Computed values

According to hybrid DFT (HSE06), the Zr_Al-Ga_Al complex in wurtzite AlN (charge 0, spin 1/2, about Cs symmetry, nucleus: Al with 4 N at 1.85 to 1.90 Å, 3.21 Å from the atom with the most spin, mean of 2 alike) (remark: the sign means little, as η is near 1) has a ²⁷Al quadrupolar coupling constant of 2.28 MHz and an asymmetry parameter η of 0.94.